formula  space group  system  theory  remark  result
ordered In0.5Ga0.5S0.5Se0.5  -  sheet  PBEsol  -  computed band gap 1.95 eV
RuCo2PdSi8  Pmmm  at 16 GPa  PBE  -  density of states within about 0.4 eV of the Fermi level 0.295 states/eV per atom
CeB6  Pm-3m  under uniaxial strain of +0.5% in the [111] direction  PBE  doubtful  density of states within about 0.2 eV of the Fermi level 0.757 states/eV per atom; spin polarisation near the Fermi level 68.68 %
Pb2HfTiO6  Pmm2  -0.5% biaxial strain in the (100) plane  PBEsol  -  volume 13.2 Å³ per atom